Simulation summary

Task: estimate the r2SCAN+rVV10 result for polar Pca2₁ Hf0.5Zr0.5O2 with cation-site Nb and anion-site N fractions of 6.25% and 3.12% respectively (mechanically free, single Hf15Zr15Nb2O62N2 SQS, monodomain, long axis as 1, polarization as 3, sign of P taken from the fluorite reference) (remark: not checked against measurements).
Answer: elastic tensor component C11 380 GPa, elastic tensor component C22 402 GPa, elastic tensor component C33 397 GPa, elastic tensor component C23 131 GPa, elastic tensor component C13 111 GPa and elastic tensor component C12 143 GPa

Task: estimate the LDA result for wurtzite ZnO doped with Mg (25% of all cation sites), with the dopants filling adjacent c-planes in sequence (unstrained single-domain Zn36Mg12O48 supercell) (remark: not checked against measurements).
Answer: elastic tensor component C11 218 GPa, elastic tensor component C12 132 GPa, elastic tensor component C13 115 GPa, elastic tensor component C33 213 GPa and elastic tensor component C44 40 GPa

Task: estimate the LDA result for w-Al0.75Sc0.25N:Y with Y at 8.33% of cation sites ((0001) film, -2% biaxial strain, one Al32Sc12Y4N48 SQS, single-domain) (remark: not checked against measurements).
Answer: elastic tensor component C11 302 GPa, elastic tensor component C12 170 GPa, elastic tensor component C13 137 GPa, elastic tensor component C33 248 GPa and elastic tensor component C44 78 GPa

Q: What does PBEsol give for polar o-ZrO2 with 6.25% of the cations replaced by Sc and 1.56% of the O sites left vacant as compensation ((111)-oriented film, ε = +2% (biaxial), one Zr30Sc2O63 special quasirandom structure, monodomain, x1 along the long cell axis, x3 along P referenced to fluorite) (remark: not checked against measurements)?
A: The elastic tensor component C11 is 286 GPa, the elastic tensor component C22 is 353 GPa, the elastic tensor component C33 is 359 GPa, the elastic tensor component C23 is 113 GPa, the elastic tensor component C13 is 82 GPa and the elastic tensor component C12 is 106 GPa.

Q: What does r2SCAN+rVV10 give for wz-GaN with Sc on 50% of all cation sites, ordered into alternate cation layers along c (unstrained single-domain Ga24Sc24N48 supercell) (remark: not checked against measurements)?
A: The elastic tensor component C11 is 269 GPa, the elastic tensor component C12 is 124 GPa, the elastic tensor component C13 is 123 GPa, the elastic tensor component C33 is 206 GPa and the elastic tensor component C44 is 58 GPa.

Task: estimate the r2SCAN+rVV10 result for wurtzite AlN with In on 12.5% of the cation sites and Gd on 12.5% of the cation sites (stress-free, one quasi-random Al36In6Gd6N48 cell, single domain) (remark: not checked against measurements).
Answer: elastic tensor component C11 308 GPa, elastic tensor component C12 132 GPa, elastic tensor component C13 114 GPa, elastic tensor component C33 296 GPa and elastic tensor component C44 88 GPa

Task: estimate the PBEsol result for (Zn, Hf)-codoped w-GaN with Zn on 25% and Hf on 25% of cation sites (single-domain, fully relaxed Ga24Zn12Hf12N48 supercell, one special quasi-random structure) (remark: not checked against measurements).
Answer: elastic tensor component C11 258 GPa, elastic tensor component C12 130 GPa, elastic tensor component C13 118 GPa, elastic tensor component C33 192 GPa and elastic tensor component C44 67 GPa

Task: estimate the PBEsol result for wurtzite AlN with Si on 6.25% of the cation sites and compensating vacancies on 2.08% of the cation sites ((0001) film at +2% biaxial strain, one quasi-random Al44Si3N48 cell, single domain) (remark: not checked against measurements).
Answer: elastic tensor component C11 334 GPa, elastic tensor component C12 105 GPa, elastic tensor component C13 101 GPa, elastic tensor component C33 286 GPa and elastic tensor component C44 115 GPa

Task: estimate the LDA result for Pca2_1 HfO2:Y with 6.25% Y on the cation sublattice and 1.56% compensating plus 1.56% uncompensated V_O on the O sublattice (mechanically free, single Hf30Y2O62 SQS, monodomain, long axis as 1, polarization as 3, sign of P taken from the fluorite reference) (remark: not checked against measurements).
Answer: elastic tensor component C11 400 GPa, elastic tensor component C22 390 GPa, elastic tensor component C33 378 GPa, elastic tensor component C23 135 GPa, elastic tensor component C13 134 GPa and elastic tensor component C12 167 GPa

Q: What does LDA give for w-GaN:In with In at 4.17% of cation sites (single-domain, fully relaxed Ga46In2N48 supercell, one special quasi-random structure) (remark: not checked against measurements)?
A: The elastic tensor component C11 is 358 GPa, the elastic tensor component C12 is 137 GPa, the elastic tensor component C13 is 101 GPa, the elastic tensor component C33 is 399 GPa and the elastic tensor component C44 is 93 GPa.

Task: estimate the PBEsol result for polar orthorhombic (Pca21) HfO2 with V on 12.5% of the cation sites and compensating vacancies on 3.12% of the cation sites (stress-free, one quasi-random Hf27V4O64 cell, single domain, axis 1 the long one and 3 along the polarization as counted from fluorite) (remark: not checked against measurements).
Answer: elastic tensor component C11 265 GPa, elastic tensor component C22 331 GPa, elastic tensor component C33 324 GPa, elastic tensor component C23 117 GPa, elastic tensor component C13 78 GPa and elastic tensor component C12 112 GPa

Q: What does r2SCAN+rVV10 give for polar orthorhombic (Pca21) Hf0.5Zr0.5O2 with Ga on 18.8% of the cation sites and compensating vacancies on 4.69% of the O sites (stress-free, one quasi-random Hf13Zr13Ga6O61 cell, single domain, axis 1 the long one and 3 along the polarization as counted from fluorite) (remark: not checked against measurements)?
A: The elastic tensor component C11 is 291 GPa, the elastic tensor component C22 is 341 GPa, the elastic tensor component C33 is 328 GPa, the elastic tensor component C23 is 115 GPa, the elastic tensor component C13 is 89 GPa and the elastic tensor component C12 is 123 GPa.

Task: estimate the PBEsol result for polar o-Hf0.5Zr0.5O2 with 12.5% of the cations replaced by Gd and 3.12% of the O sites left vacant as compensation ((111)-oriented film, ε = 0% (biaxial), one Hf14Zr14Gd4O62 special quasirandom structure, monodomain, x1 along the long cell axis, x3 along P referenced to fluorite) (remark: not checked against measurements).
Answer: elastic tensor component C11 315 GPa, elastic tensor component C22 362 GPa, elastic tensor component C33 365 GPa, elastic tensor component C23 129 GPa, elastic tensor component C13 112 GPa and elastic tensor component C12 137 GPa

Task: estimate the r2SCAN+rVV10 result for (Ca, Hf)-codoped w-GaN with Ca on 4.17% and Hf on 4.17% of cation sites (single-domain, fully relaxed Ga44Ca2Hf2N48 supercell, one special quasi-random structure) (remark: not checked against measurements).
Answer: elastic tensor component C11 329 GPa, elastic tensor component C12 136 GPa, elastic tensor component C13 107 GPa, elastic tensor component C33 343 GPa and elastic tensor component C44 87 GPa

Task: estimate the LDA result for polar orthorhombic (Pca21) HfO2 with Si on 6.25% of the cation sites ((111) film at +1% biaxial strain, one quasi-random Hf30Si2O64 cell, single domain, axis 1 the long one and 3 along the polarization as counted from fluorite) (remark: not checked against measurements).
Answer: elastic tensor component C11 316 GPa, elastic tensor component C22 390 GPa, elastic tensor component C33 387 GPa, elastic tensor component C23 141 GPa, elastic tensor component C13 96 GPa and elastic tensor component C12 130 GPa

Q: What does PBEsol give for wurtzite AlN with Mg on 25% of the cation sites and V on 12.5% of the cation sites (stress-free, one quasi-random Al30Mg12V6N48 cell, single domain) (remark: not checked against measurements; the gap is narrow, which makes responses unsure)?
A: The elastic tensor component C11 is 294 GPa, the elastic tensor component C12 is 125 GPa, the elastic tensor component C13 is 111 GPa, the elastic tensor component C33 is 225 GPa and the elastic tensor component C44 is 85 GPa.

Task: estimate the PBEsol result for polar orthorhombic (Pca21) Hf0.5Zr0.5O2 with Al on 3.12% of the cation sites, Ga on 3.12% of the cation sites and compensating vacancies on 1.56% of the O sites (stress-free, one quasi-random Hf15Zr15AlGaO63 cell, single domain, axis 1 the long one and 3 along the polarization as counted from fluorite) (remark: not checked against measurements).
Answer: elastic tensor component C11 320 GPa, elastic tensor component C22 372 GPa, elastic tensor component C33 376 GPa, elastic tensor component C23 127 GPa, elastic tensor component C13 98 GPa and elastic tensor component C12 128 GPa

Q: What does PBEsol give for (Li, Nb)-codoped w-GaN with Li on 8.33% and Nb on 8.33% of cation sites (single-domain, fully relaxed Ga40Li4Nb4N48 supercell, one special quasi-random structure) (remark: not checked against measurements)?
A: The elastic tensor component C11 is 287 GPa, the elastic tensor component C12 is 121 GPa, the elastic tensor component C13 is 88 GPa, the elastic tensor component C33 is 272 GPa and the elastic tensor component C44 is 76 GPa.

Q: What does r2SCAN+rVV10 give for polar orthorhombic (Pca21) ZrO2 with Mg on 3.12% of the cation sites and compensating vacancies on 1.56% of the O sites ((111) film at -1% biaxial strain, one quasi-random Zr31MgO63 cell, single domain, axis 1 the long one and 3 along the polarization as counted from fluorite) (remark: not checked against measurements)?
A: The elastic tensor component C11 is 382 GPa, the elastic tensor component C22 is 383 GPa, the elastic tensor component C33 is 374 GPa, the elastic tensor component C23 is 128 GPa, the elastic tensor component C13 is 119 GPa and the elastic tensor component C12 is 153 GPa.

Task: estimate the PBEsol result for polar orthorhombic (Pca21) ZrO2 with Ti on 6.25% of the cation sites ((111)-oriented film, ε = +1% (biaxial), one Zr30Ti2O64 special quasirandom structure, monodomain, x1 along the long cell axis, x3 along P referenced to fluorite) (remark: not checked against measurements).
Answer: elastic tensor component C11 272 GPa, elastic tensor component C22 346 GPa, elastic tensor component C33 347 GPa, elastic tensor component C23 105 GPa, elastic tensor component C13 69 GPa and elastic tensor component C12 93 GPa

Task: estimate the r2SCAN result for the noncentrosymmetric orthorhombic Pca2₁ polymorph of HfO2 (coherently strained (101) film, +1% biaxial, single ferroelectric domain, 1-axis long, 3-axis parallel to the fluorite-referenced polarization) (remark: not checked against measurements).
Answer: elastic tensor component C11 359 GPa, elastic tensor component C22 416 GPa, elastic tensor component C33 405 GPa, elastic tensor component C23 127 GPa, elastic tensor component C13 100 GPa and elastic tensor component C12 129 GPa

Task: estimate the PBEsol result for polar orthorhombic (Pca21) HfO2 with Gd on 6.25% of the cation sites and compensating vacancies on 1.56% of the O sites ((001) film at +2% biaxial strain, one quasi-random Hf30Gd2O63 cell, single domain, axis 1 the long one and 3 along the polarization as counted from fluorite) (remark: not checked against measurements).
Answer: elastic tensor component C11 246 GPa, elastic tensor component C22 348 GPa, elastic tensor component C33 336 GPa, elastic tensor component C23 106 GPa, elastic tensor component C13 74 GPa and elastic tensor component C12 79 GPa

Task: estimate the r2SCAN+rVV10 result for polar orthorhombic (Pca21) HfO2 with C on 3.12% of the cation sites (mechanically free, single Hf31CO64 SQS, monodomain, long axis as 1, polarization as 3, sign of P taken from the fluorite reference) (remark: not checked against measurements).
Answer: elastic tensor component C11 389 GPa, elastic tensor component C22 396 GPa, elastic tensor component C33 399 GPa, elastic tensor component C23 131 GPa, elastic tensor component C13 118 GPa and elastic tensor component C12 147 GPa

Q: What does r2SCAN give for O-deficient orthorhombic Pca2_1 Hf0.5Zr0.5O2 with uncompensated vacancies on 3.12% of the O sites ((001)-oriented film, ε = +2% (biaxial), one Hf16Zr16O62 special quasirandom structure, monodomain, x1 along the long cell axis, x3 along P referenced to fluorite) (remark: not checked against measurements)?
A: The elastic tensor component C11 is 248 GPa, the elastic tensor component C22 is 355 GPa, the elastic tensor component C33 is 323 GPa, the elastic tensor component C23 is 101 GPa, the elastic tensor component C13 is 63 GPa and the elastic tensor component C12 is 76 GPa.

Task: estimate the r2SCAN result for (Mg, Si)-codoped w-Al0.67Sc0.33N with Mg on 8.33% and Si on 8.33% of cation sites (single-domain, fully relaxed Al24Sc16Si4Mg4N48 supercell, one special quasi-random structure) (remark: not checked against measurements).
Answer: elastic tensor component C11 296 GPa, elastic tensor component C12 141 GPa, elastic tensor component C13 127 GPa, elastic tensor component C33 197 GPa and elastic tensor component C44 98 GPa

Q: What does HSE06 give for w-GaN:Gd with Gd at 33.3% of cation sites (single-domain, fully relaxed Ga32Gd16N48 supercell, one special quasi-random structure) (remark: not checked against measurements)?
A: The elastic tensor component C11 is 230 GPa, the elastic tensor component C12 is 119 GPa, the elastic tensor component C13 is 113 GPa, the elastic tensor component C33 is 223 GPa and the elastic tensor component C44 is 61 GPa.

Q: What does HSE06 give for wurtzite GaN with Ca on 4.17% of the cation sites and Ta on 2.08% of the cation sites (stress-free, one quasi-random Ga45Ca2TaN48 cell, single domain) (remark: not checked against measurements)?
A: The elastic tensor component C11 is 338 GPa, the elastic tensor component C12 is 130 GPa, the elastic tensor component C13 is 102 GPa, the elastic tensor component C33 is 355 GPa and the elastic tensor component C44 is 92 GPa.

Task: estimate the HSE06 result for (Sr, Hf)-codoped w-AlN with Sr on 8.33% and Hf on 8.33% of cation sites (single-domain, fully relaxed Al40Sr4Hf4N48 supercell, one special quasi-random structure) (remark: not checked against measurements).
Answer: elastic tensor component C11 317 GPa, elastic tensor component C12 134 GPa, elastic tensor component C13 113 GPa, elastic tensor component C33 293 GPa and elastic tensor component C44 96 GPa

Q: What does PBEsol give for wurtzite Al0.75Sc0.25N with O on 6.25% of the anion sites and compensating vacancies on 2.08% of the cation sites ((0001) film at +3% biaxial strain, one quasi-random Al35Sc12N45O3 cell, single domain) (remark: not checked against measurements)?
A: The elastic tensor component C11 is 271 GPa, the elastic tensor component C12 is 118 GPa, the elastic tensor component C13 is 116 GPa, the elastic tensor component C33 is 148 GPa and the elastic tensor component C44 is 111 GPa.

Q: What does r2SCAN give for wurtzite ZnO with Mg on 50% of the cation sites ((0001) film at 0% biaxial strain, one quasi-random Zn24Mg24O48 cell, single domain) (remark: not checked against measurements)?
A: The elastic tensor component C11 is 206 GPa, the elastic tensor component C12 is 115 GPa, the elastic tensor component C13 is 103 GPa, the elastic tensor component C33 is 183 GPa and the elastic tensor component C44 is 47 GPa.

Q: What does PBEsol give for germanium-doped wurtzite GaN (6.25% of the cation sites) with 2.08% compensating cation vacancies (single-domain, fully relaxed Ga44Ge3N48 supercell, one special quasi-random structure) (remark: not checked against measurements)?
A: The elastic tensor component C11 is 329 GPa, the elastic tensor component C12 is 121 GPa, the elastic tensor component C13 is 88 GPa, the elastic tensor component C33 is 364 GPa and the elastic tensor component C44 is 88 GPa.

Q: What does r2SCAN+rVV10 give for Ge-doped, O-deficient polar orthorhombic Pca2_1 Hf0.5Zr0.5O2 with Ge on 6.25% of cation sites and uncompensated vacancies on 3.12% of O sites (mechanically free, single Hf15Zr15Ge2O62 SQS, monodomain, long axis as 1, polarization as 3, sign of P taken from the fluorite reference) (remark: not checked against measurements)?
A: The elastic tensor component C11 is 317 GPa, the elastic tensor component C22 is 334 GPa, the elastic tensor component C33 is 315 GPa, the elastic tensor component C23 is 91 GPa, the elastic tensor component C13 is 69 GPa and the elastic tensor component C12 is 104 GPa.